PdIrCo2Si4 (Pm), 1 + 1 superlattice by GGA-PBE => density of electronic states g(E) within roughly 0.4 eV on either side of the Fermi level 0.371 states/eV per atom
monoclinic Cu1 Fe2 Ni4 Pt1 (P2/m, No. 10), 1:1 superlattice by RPBE => density of electronic states g(E) within roughly 0.4 eV on either side of the Fermi level 1.031 states/eV per atom, electron spin polarization in an energy window around E_F -63.78 %, maximum local spin moment 2.937 μ_B
Mo (molybdenum) by WC => density of electronic states g(E) within roughly 0.4 eV on either side of the Fermi level 0.652 states/eV per atom
tetragonal Co2 Ge2 La1 (I4/mmm, No. 139) by GGA-PBE => density of electronic states g(E) within roughly 0.4 eV on either side of the Fermi level 0.871 states/eV per atom
trigonal ordered SnSTe0.5Se0.5 (P3m1, No. 156), 1:1 superlattice by r2SCAN+D3(BJ) => density of electronic states g(E) within roughly 0.4 eV on either side of the Fermi level 0.227 states/eV per atom
C15 YNi2 by revPBE => density of electronic states g(E) within roughly 0.4 eV on either side of the Fermi level 0.662 states/eV per atom
hexagonal TiAl (titanium aluminide) (P-6m2, No. 187), 1:1 superlattice by TPSS (remark: doubtful: the average over energy may be far from the value at the Fermi level itself, and can even change the other way) => density of electronic states g(E) within roughly 0.4 eV on either side of the Fermi level 1.051 states/eV per atom
orthorhombic C1 Ge3 Pb1 Si2 Sn1 (Pmm2, No. 25), 1:1 superlattice by DFT-LDA => density of electronic states g(E) within roughly 0.4 eV on either side of the Fermi level 0.314 states/eV per atom
GaAlCO (P3m1) by PW91 (remark: doubtful) => density of electronic states g(E) within roughly 0.4 eV on either side of the Fermi level 0.102 states/eV per atom
HfVAl2Sb2 (F222) by r²SCAN => density of electronic states g(E) within roughly 0.4 eV on either side of the Fermi level 0.447 states/eV per atom
hexagonal Li1 Mg1 (P-6m2, No. 187), 1:1 superlattice by GGA-PBEsol => density of electronic states g(E) within roughly 0.4 eV on either side of the Fermi level 0.454 states/eV per atom
hexagonal Co3 Ge2 (P-6m2, No. 187) by GGA-PBE => density of electronic states g(E) within roughly 0.4 eV on either side of the Fermi level 1.032 states/eV per atom, electron spin polarization in an energy window around E_F -38.94 %, maximum local spin moment 0.822 μ_B
cubic Mg1 Nb3 (Pm-3n, No. 223) by PBE+SOC (remark: doubtful: the average over energy may be far from the value at the Fermi level itself, and can even change the other way) => density of electronic states g(E) within roughly 0.4 eV on either side of the Fermi level 1.365 states/eV per atom
HfScV2Al4Sb4 (C222), 1 + 1 superlattice by GGA-PBE => density of electronic states g(E) within roughly 0.4 eV on either side of the Fermi level 0.559 states/eV per atom
TaGeSi (Fdd2) by MS2 => density of electronic states g(E) within roughly 0.4 eV on either side of the Fermi level 0.343 states/eV per atom
monoclinic ordered ScVAl0.5Ga0.5As (P2_1, No. 4), 2:2 superlattice by GGA-PBEsol => density of electronic states g(E) within roughly 0.4 eV on either side of the Fermi level 0.652 states/eV per atom
tetragonal Co1 Ni1 Si4 (P4/mmm, No. 123) by revPBE => density of electronic states g(E) within roughly 0.4 eV on either side of the Fermi level 0.197 states/eV per atom
Cr3Si-type Nb3Pt by DFT-LDA => density of electronic states g(E) within roughly 0.4 eV on either side of the Fermi level 1.114 states/eV per atom
orthorhombic ordered PtGe0.5Si0.5 (Pmc2_1, No. 26) by GGA-PBE => density of electronic states g(E) within roughly 0.4 eV on either side of the Fermi level 0.265 states/eV per atom
monoclinic ordered Ti0.5Zr0.5N (C2/m, No. 12) by GGA-PBEsol => density of electronic states g(E) within roughly 0.4 eV on either side of the Fermi level 0.407 states/eV per atom
MnSnNP (P3m1) by GGA-PBE => density of electronic states g(E) within roughly 0.4 eV on either side of the Fermi level 0.492 states/eV per atom, electron spin polarization in an energy window around E_F -20.22 %, maximum local spin moment 1.803 μ_B
HfZr (P-6m2), 3 + 3 superlattice by GGA-PBE => density of electronic states g(E) within roughly 0.4 eV on either side of the Fermi level 1.008 states/eV per atom, polarization-averaged intraband plasma energy 3.686 eV, Drude ħω_p (ab-plane component) 3.814 eV, intraband plasma frequency ω_p (E ∥ c) 3.416 eV, orientation-averaged ρλ product 16.80 10⁻¹⁶ Ω m², resistivity–mean free path product in the basal plane 16.26 10⁻¹⁶ Ω m²
Ru4CuNi (P-3m1), 2 + 2 superlattice by GGA-PBEsol => density of electronic states g(E) within roughly 0.4 eV on either side of the Fermi level 1.170 states/eV per atom
cubic In1 Nb3 (Pm-3n, No. 223) by rSCAN => density of electronic states g(E) within roughly 0.4 eV on either side of the Fermi level 1.253 states/eV per atom